Computed values

hybrid DFT (HSE06) run on α-quartz O₂Si, Oᵢ–Oᵢ, ground-state structure at each charge state q (remark: the supercell may bias an open shell's anisotropy; not checked against measurements) finished: strain derivative of the defect formation energy, dE_f/dε, for biaxial tension in the (001) plane, q = -1, EF at the VBM = -167 meV/%, lowest slope of formation energy vs. tensile strain among defect orientations, uniaxial stress along [100], charge -1, Fermi level at the valence band maximum = -110 meV/%, maximum strain derivative of the defect formation energy over orientations, uniaxial tension along [100], charge state -1, Fermi level at the VBM = -60 meV/%
DFT (r2SCAN) run on monoclinic indium gallium zinc oxide InGaZnO₄ [P2/m], vanadium incorporated on the Ga sublattice, cation-ordered structure, lowest-energy configuration for each charge state (remark: the supercell may bias an open shell's anisotropy; not checked against measurements) finished: strain derivative of the defect formation energy, dE_f/dε, for biaxial tension in the (001) plane, q = +1, EF at the VBM = 75 meV/%, strain sensitivity of the charged-state formation energy at the VBM, q = +1, uniaxial tensile stress along [100], signed per unit tensile strain = 13 meV/%
DD-r2SCAN run on monoclinic HfO₂, v_O–F_O, ground-state structure at each charge state q (remark: the pair may not be bound; the supercell may bias an open shell's anisotropy; not checked against measurements) finished: strain derivative of the defect formation energy, dE_f/dε, for biaxial tension in the (001) plane, q = +2, EF at the VBM = 48 meV/%, strain sensitivity of the charged-state formation energy at the VBM, q = +2, uniaxial tensile stress along [100], signed per unit tensile strain = 80 meV/%
DD-r2SCAN run on α-Al₂O₃, v_O–C_O, ground-state structure at each charge state q (remark: the supercell may bias an open shell's anisotropy; not checked against measurements) finished: strain derivative of the defect formation energy, dE_f/dε, for biaxial tension in the (001) plane, q = +1, EF at the VBM = -187 meV/%, lowest slope of formation energy vs. tensile strain among defect orientations, uniaxial stress along [100], charge +1, Fermi level at the valence band maximum = -105 meV/%, maximum strain derivative of the defect formation energy over orientations, uniaxial tension along [100], charge state +1, Fermi level at the VBM = -31 meV/%